Computed values

r²SCAN with HSE06 band edges gives largely disordered Tl3Tc on an amorphous HfO2 substrate, interfacial oxygen 2 nm⁻² (remark: a learned potential made the glass; doubtful) a Schottky barrier Φp of 3.534 eV.

r²SCAN with HSE06 band edges gives largely disordered CuHf on an amorphous Al2O3 substrate, interfacial oxygen 7 nm⁻² (remark: a learned potential made the glass; doubtful) a Schottky barrier Φp of 4.807 eV.

r²SCAN with HSE06 band edges gives largely disordered AuZr on amorphous HfO2 with 4.5 O/nm² between them (remark: a learned potential made the glass; doubtful) a Schottky barrier Φp of 4.204 eV.

r²SCAN with hybrid band edges predicts that the amorphous Si0.8Ti0.2O2–GaN interface (remark: a learned potential made the glass) has a VBO (barrier for holes) of 2.388 eV.